Calculated properties

| formula | space group | system | theory | remark | result |
|---|---|---|---|---|---|
| rhombohedral In₅PSb₄ | R3m | uniaxial strain ∥ [0001]: -2.25%, transverse dimensions constant | GGA-PBE | - | energy relative to the unstrained cell 4.336 meV/atom; uniaxial stress, positive in tension -1.796 GPa |
| CuAu-ordered GaAlN₂ | - | uniaxial strain ∥ [001]: -3% | revPBE+D3(BJ) | - | energy relative to the unstrained cell 4.798 meV/atom; uniaxial stress, positive in tension -4.495 GPa |
| trigonal Cu₂GaAlO₄ | P3̄m1 | biaxially strained by -3% in the (0001) plane, cell otherwise fixed | GGA-PBEsol | - | energy relative to the unstrained cell 22.99 meV/atom; mean in-plane stress, positive in tension -12.13 GPa |
| CdPb₃O₄ | - | two-dimensional (2D) nanosheet, both in-plane lattice constants changed by +2.4% | rev-vdW-DF2 | - | energy relative to the unstrained cell 6.525 meV/atom; mean in-plane stress, positive in tension 2.194 N/m |
| cubic AlLaO₃ | - | uniaxial strain ∥ [110]: +1% | r²SCAN+D3(BJ)-ATM+SOC | - | energy relative to the unstrained cell 1.228 meV/atom; uniaxial stress, positive in tension 3.615 GPa |
| beta-Li2SO4 | P21/c | -2.25% uniaxial strain along [010], other dimensions held | MACE-MPA-0 (machine-learned potential) | - | energy relative to the unstrained cell 1.512 meV/atom; uniaxial stress, positive in tension -1.732 GPa |
| trigonal InAlN₂ | P3m1 | +1% (0001) biaxial strain | GGA-PBE | - | energy relative to the unstrained cell 2.398 meV/atom; mean in-plane stress, positive in tension 2.917 GPa |
| Hf3Te4 | R-3m | +0.75% biaxial strain in the (0001) plane | PBE+D3(BJ) | doubtful | energy relative to the unstrained cell 0.812 meV/atom |